Computed values

HSE06 on r2SCAN geometries run on a-InGaZnO₄ (low density, 4.75 g/cc), Zn atom (bonded to 4 O at 1.95 to 2.09 Å), defect-free, quenched sample 5 (remark: such values missed their lab check; a learned potential made the glass) finished: quadrupole coupling C_Q of ⁶⁷Zn = 23.1 MHz